Task: estimate the HSE06 ΔSCF on r2SCAN geometries result for a Zn atom (neighbours O at 1.90, 1.96, 2.02 and 2.14 Å; nearest metal In at 2.82 Å; 1.96 Å from the defect) at an O vacancy (charge +2; the missing O was bonded to 1 In and 3 Zn; nearest metals Zn at 2.0 Å, In at 2.2 Å, Zn at 2.4 Å, Zn at 2.7 Å and Zn at 3.3 Å) in amorphous InGaZnO<sub>4</sub> (a-InGaZnO<sub>4</sub>) (remark: not checked against measurements; a learned potential made the glass; includes a lasting rearrangement of the glass; without the cell's charged background, about 0.2 eV higher per unit of positive charge).
Answer: core-level Zn 2p binding-energy shift (relative to its element's mean in the defect-free film) 0.41 eV